First-principles data

formula; space group; case; theory; result
SiH4; I-43m, #217; -1.6% biaxial strain parallel to (111); DFT (LDA); "reciprocal of the direction-averaged inverse hole effective mass 0.862 m₀; ΔE vs. the undeformed cell 0.747 meV/atom; average in-plane normal stress (+ tensile, − compressive) -0.455 GPa"
Mg7CuO8; P4/mmm, #123; -; DFT (LDA); net spin moment 0.1 μ_B/atom